DD-r²SCAN run on 4H-SiC (P63mc), Sc on Si's site next to a vacancy of C, on the hexagonal site of C and the quasi-cubic site of Si, net spin 0 μB at charge -1 and 1 μB at charge -2 (remark: the spin is unsure; a lower electronic state was found; such barriers missed their lab check, and real ones can be far lower) finished: classical barrier for electron capture at charge state -1 (configuration-coordinate diagram) = 0.02 eV, non-radiative electron-capture barrier by Marcus theory, starting from charge state -1 = 0.03 eV
ωB97M-V//ωB97X-D3(BJ) run on gas-phase ligand exchange between GeH2Cl2 and AlH3 to form GeH3Cl and AlH2Cl (remark: not checked against measurements) finished: enthalpy barrier at 298 K with respect to the free reactants on the singlet potential energy surface = -11.0 kJ mol⁻¹
r²SCAN on r²SCAN+rVV10 geometries run on non-crystalline LaAlO3, one H2 molecule, at one cell's bottleneck, in a ring of 2 Al, 2 La and 4 O atoms, centred 1.13 Å from the nearest atom of the undisturbed glass, closest contact H to O 1.87 Å (remark: not checked against measurements; a learned potential made the glass; bonds of the glass change; for the intact gas, which may also react with the glass; a lower site may be missing) finished: percolation barrier for diffusion through the glass, measured from the deepest site = 1.23 eV
r²SCAN+rVV10 run on Si0.5Ge0.5(100)-(2×1) slab with every dimer atom bonded to a single F, etch step F(g) → F (on its neighbour Ge), with none of the surface's bonds parted, though Ge-Ge is stretched to 3.0 Å (the first reaction of F• near the Si-Ge back bond of (*Ge)2(*GeF)SiF), near the site: one Ge atom starts bonded to Si at 2.38, Ge at 2.44, Ge at 2.45, Ge at 2.45 Å, 1.22 nm² cell (remark: this method missed its lab check on barriers; another bond may react more easily; no saddle was found; one random arrangement of the alloy; semilocal DFT tends to lower or remove radicals' barriers) finished: ΔE‡ relative to the initial state = 0.00 eV
r²SCAN+rVV10 run on adsorbed Sb3 cluster on the basal plane of monolayer 1T-PtSe2, most stable horizontal arrangement finished: closest Sb···Sb contact within the cluster = 2.73 Å, minimum distance to surface Se atoms = 2.83 Å, Bader charge transfer from the cluster to the support (positive when the cluster loses electrons) = 0.34 e, μ_spin(cluster), Hirshfeld = 0.4 μ_B, cluster adhesion energy referenced to the unrelaxed gas-phase cluster in its supported shape (positive means bound) = 0.93 eV
PBEsol ΔSCF on r²SCAN+rVV10 geometries run on amorphous Al2O3 surface at a coverage of 7.2 OH per nm², surface O atom (bonded to H and Al, and to Ta of the adsorbate; level with the adsorbate-free surface's top heavy atom) beside intact adsorbed Ta(NtBu)(NEt2)3, adsorbate coverage of 0.45 per nm² (remark: its lab check passed, but had no case like this; one small patch, and a learned potential made the glass; the surface is metastable, as it has a lower form; at best metastable, as a reacted form is lower) finished: O 1s BE (vs. E_vac of the adsorbate-free surface, one-point calibration to experiment) = 536.59 eV, O 1s core-level shift with respect to the substrate line = 0.55 eV
HSE06 on r²SCAN geometries run on amorphous indium-gallium oxide (1:5 In:Ga), Ga atom (bonded to 5 O; to 6 O without the defect; 2.20 Å from the defect) at an O vacancy holding two H (charge +2; as one H on metal and a hydroxyl; the missing O was bonded to 3 Ga; nearest metals Ga at 1.9 Å, Ga at 2.2 Å, Ga at 2.3 Å, In at 3.5 Å and Ga at 3.7 Å) (remark: such values missed their lab check; a learned potential made the glass) finished: ⁷¹Ga QCC (C_Q) = 7.8 MHz
r²SCAN on HSE06 geometries run on InGaZnO4 (P2/m), Li on Zn's site next to Zn on Ga's site, Ga and Zn ordered in rows, charge +1, spin 3/2, about C1 symmetry, nucleus: O with 1 Ga at 1.93 Å and 2 Zn at 2.06 to 2.08 Å, 5.87 Å from the atom with the most spin (remark: in a test radical the isotropic part was over 25% off the all-electron value) finished: isotropic ¹⁷O hyperfine constant A_iso = -21.6 MHz, ¹⁷O anisotropic hfi parameter (A∥ − a)/2 = -25.6 MHz
RPBE on r²SCAN geometries run on TaTiN2 (I41/amd), Mg_Ti, ordered alloy (remark: not checked against measurements) finished: defect formation energy of dissolved Mg, chemical potentials fixed by bulk Mg and bulk Ti = 0.75 eV
rev-vdW-DF2//r²SCAN+rVV10 run on (110)-oriented MgF2 surface, reaction Mg(OCH3)* + F* + Si(CH3)3(OCH3)(g) → Mg(OCH3)2* + SiF(CH3)3(g) at a top Mg atom (originally bonded to 5 F), surface unit cell of 1.58 nm² (remark: not checked against measurements; a state may be metastable) finished: ligand uptake energy (negative = exothermic) = 0.18 eV
DFT-r2SCAN run on ZnS (wurtzite), Cd content 50% of cation sites, zero stress, one Zn24Cd24S48 SQS supercell, coherent switching path through the planar layered-hexagonal structure (remark: the same calculation in r2SCAN+rVV10 missed its lab check; real films switch at far lower fields) finished: forward intrinsic coercive field (maximum-slope estimate from the switching path) = 31.0 MV/cm, ideal coercive field from the steepest point of the switching energy profile, backward = 31.1 MV/cm
DFT-HSE06 run on vacant O site in amorphous In–Ga oxide (In:Ga = 1:2), 32 electron-trapping sites sampled, Fermi level at the CBM (remark: a learned potential made the glass; not checked against measurements) finished: percentage of sites favoring the +2 charge state energetically = 56 %, percentage of sites favoring the 0 charge state energetically = 44 %
DFT-r2SCAN run on amorphous InGaZnO_x (In/Ga/Zn molar ratio 1/3/2), Zn atom (bonded to 5 O; 3.79 Å from the defect) at an O vacancy (charge 0; the missing O was bonded to 2 In, 1 Ga and 1 Zn; nearest metals In at 1.8 Å, Zn at 1.9 Å, In at 2.3 Å, Zn at 3.2 Å and Ga at 3.2 Å) (remark: not checked against measurements; a learned potential made the glass; includes a lasting rearrangement of the glass; with the core hole its sign may differ) finished: Zn 1s XPS binding energy shift (initial-state approximation) referenced to the mean of all Zn sites in the defect-free film = 0.17 eV, initial-state chemical shift of the Zn 1s XPS binding energy from the same atom's defect-free value = 0.02 eV
r²SCAN-D4/SMD//B3LYP-D4 run on the aqueous cleavage of the Ti-N bond of TiF3-NHTi(OH)3 (a cluster model of the oxidised surface of a nitride of Ti) by H3PO4, 3 further explicit waters, etchant at 1 mol/L, a path on which the metal first binds the new group (remark: this method missed its lab check; includes the metal's uptake of water; the metal may hold too few waters; forms with a further bridge, which can be much lower, were left out) finished: ΔGRC relative to isolated reactants (T = 25 °C) = -78.5 kJ mol⁻¹, G(TS1) − G(separated reactants) for Ti–O formation at 25 °C = -64.6 kJ mol⁻¹, ΔG of the intermediate vs. separated reactants (bond intact, new ligand other than H2O on the metal, 25 °C) = -106.5 kJ mol⁻¹, Gibbs free energy of the product complex relative to the separated reactants at 25 °C = -169.0 kJ mol⁻¹
r²SCAN on HSE06 geometries run on ferroelectric orthorhombic HfO2, Ta_Hf, charge 0, spin 1/2, about C1 symmetry, nucleus: Hf with 7 O at 2.04 to 2.23 Å, 3.5 Å from the atom with the most spin (remark: hardly checked against measurements for such a metal; the electron may be partly the host's own; the isotropic part lacks core polarization) finished: isotropic component of the ¹⁷⁷Hf hyperfine tensor = 8.76 MHz, axial part (A∥ − A_iso)/2 of the ¹⁷⁷Hf hyperfine tensor = 0.25 MHz
r²SCAN+rVV10 run on OH-terminated α-cristobalite SiO2(101), 4.9 single SiOH/nm², reaction O-GaEt2* + O3 → O-GaEt(CH2CH2-OOOH)* (oxidant's insertion; following O-H* + GaEt3 → O-GaEt2* + C2H6; the grafted Ga is bonded to one O and one OH of the surface), surface cell area 1.63 nm² finished: bond distance of the new C-O bond in the product state = 1.45 Å, bond distance of the new H-O bond in the product state = 0.98 Å
HSE06 on r²SCAN geometries run on amorphous InGaZnO_x (In/Ga/Zn molar ratio 4/2/3), In atom (bonded to 5 O; to 6 O without the defect; 2.41 Å from the defect) at an O vacancy (charge 0; the missing O was bonded to 2 In and 2 Zn; nearest metals Zn at 1.8 Å, In at 1.9 Å, Zn at 2.1 Å, In at 2.4 Å and Ga at 3.4 Å) (remark: such values missed their lab check, which had only other elements; a learned potential made the glass) finished: C_Q (e²qQ/h) of ¹¹⁵In = 295 MHz
ωB97X-D3(BJ) run on gaseous S(NMe2)2⁻, doublet, in loosely held pieces, anion of: bis(dimethylamido)sulfur (remark: the ion is at best metastable) finished: S partial atomic charge (Hirshfeld) = -0.50 e, Hirshfeld spin density on S = 0.03
PBEsol on HSE06 geometries run on monoclinic Ga2O3, V_Ga-S_O associate, charge 0, spin 1/2, on the Ga site with 4 O at a mean 1.84 Å and the O site with 3 Ga at a mean 1.87 Å, about C1 symmetry, nucleus: Ga with 6 O at 1.95 to 2.13 Å, 3.43 Å from the atom with the most spin (remark: a lower, rearranged state exists) finished: nuclear quadrupole coupling constant (NQCC) of gallium-69 = -17.3 MHz, net unpaired spin inside the atomic Voronoi polyhedron = -0.002 electrons
DFT-r2SCAN run on amorphous InGaZnO_x (In/Ga/Zn molar ratio 2/3/1), O atom (bonded to 2 In and 1 Ga; 3.50 Å from the defect) at an O vacancy holding one H (charge -1; as H on metal; the missing O was bonded to 1 In and 2 Ga; nearest metals Ga at 1.7 Å, In at 1.8 Å, Ga at 2.1 Å, Ga at 3.0 Å and Ga at 3.5 Å) (remark: such values missed their lab check; a learned potential made the glass; the structure isn't a minimum in HSE06; metals trap two of the electrons, and in HSE06 such forms are almost never as stable as charge +1; includes a lasting rearrangement of the glass) finished: ¹⁷O QCC (C_Q) = 4.04 MHz, electric-field-gradient (EFG) asymmetry η = 0.24
r²SCAN with a full core hole run on amorphous In-Ga oxide (In:Ga = 1:1), O atom (neighbours Ga at 1.88 Å (which has 4 O), Ga at 1.98 Å (5 O), In at 2.20 Å (5 O), In at 2.61 Å (5 O); 2.25 Å from the defect) at an O vacancy (charge 0; the missing O was bonded to 3 In and 1 Ga; nearest metals In at 1.7 Å, In at 2.0 Å, In at 2.4 Å, Ga at 2.4 Å and Ga at 3.4 Å), 1 eV broadening, energy scale calibrated to ZnO's measured peak (remark: not checked against measurements; a learned potential made the glass) finished: cross section at the 1st of 3 maxima in the O K-edge NEXAFS spectrum = 0.84 Mb, O K-edge XAS intensity at the top of peak 2 of 3 (as a cross section) = 1.01 Mb, O K-edge XANES intensity at the top of peak 3 of 3 (as a cross section) = 0.34 Mb
r²SCAN+rVV10 run on clean Ge(100)-p(2×2) with buckled dimers, gain peak (mostly the C-C stretch of CH3 bonded to C) in the infrared difference spectrum (after less before, reacting groups only, field normal to the surface, 20 cm-1 line width) of the step Hf(NEtMe)4 → Hf(NEtMe)3* + NEtMe*, 1.3 nm² supercell (remark: the product may have lower forms) finished: harmonic vibrational wavenumber ν̃ = 1043 cm⁻¹
transition-state theory on r²SCAN+rVV10 run on non-crystalline GeSe2, one NH3 molecule, at one cell's bottleneck, in a ring of 10 Ge and 10 Se atoms, centred 2.37 Å from the nearest atom of the undisturbed glass, closest contact N to Se 2.65 Å (remark: not checked against measurements; a learned potential made the glass; the top is approximate, as no saddle converged; uncertain by an order of magnitude or more; a real film may be far more permeable) finished: log10 permeability coefficient (mol m⁻¹ s⁻¹ Pa⁻¹) for that cell at 200 °C, dilute gas = -15.9, log10 permeability coefficient (mol m⁻¹ s⁻¹ Pa⁻¹) for that cell at 400 °C, dilute gas = -15.5
r²SCAN on r²SCAN+rVV10 geometries run on Si22C22O33H66 model of organosilicate glass (SiCOH) with a methyl-to-silicon ratio of 1, reaction Si-O + H2S → Si-SH + H-O of one molecule with one Si-O bond, one representative site, d(Si–O) = 1.62 Å, ∠Si–O–Si = 148°, attacked Si bound to 3 O + 1 C, leaving O to 2 Si (remark: not checked against measurements; the glass is a bond-switching model) finished: energy of the unreacted molecule adjacent to the bond vs. the isolated molecule and guest-free glass = -0.15 eV